Computed values

NNiYb [P4_2/mmc, tetragonal] by DFT (r2SCAN) -> density 9.75 g/cm3, cohesive energy per atom 4.78 eV per atom, density of states at the Fermi level 0.939 per eV per atom
BaPt2In2 [I4/mmm] by r2SCAN+rVV10 -> net spin moment 0.0 μ_B/atom
CCl2HfTi [P-3m1, trigonal] by r2SCAN+rVV10 -> heat of formation -1.7 eV per atom
TlOH·H2O [Pc, monoclinic] by hybrid DFT (HSE06) -> calculated E_g (direct) 3.99 eV